Q: What does r2SCAN+rVV10 with HSE06 band edges give for Ge<sub>2</sub>Sb<sub>2</sub>Te<sub>5</sub>(0001)/Ag<sub>2</sub>ZnSnS<sub>4</sub>(110)?
A: The barrier height for holes going from Ge<sub>2</sub>Sb<sub>2</sub>Te<sub>5</sub> to Ag<sub>2</sub>ZnSnS<sub>4</sub> is 0.79 eV and the barrier height for electrons going from Ag<sub>2</sub>ZnSnS<sub>4</sub> to Ge<sub>2</sub>Sb<sub>2</sub>Te<sub>5</sub> is -0.20 eV.

Task: estimate the r2SCAN+rVV10 result for P-4m2 AlInAs2(112) [zincblende (110)] on P-4m2 AlGaAs2(112) [zincblende (110)], fit 2 (remark: not checked against measurements).
Answer: barrier height for holes going from AlInAs<sub>2</sub> to AlGaAs<sub>2</sub> 0.12 eV and barrier height for electrons going from AlGaAs<sub>2</sub> to AlInAs<sub>2</sub> -0.12 eV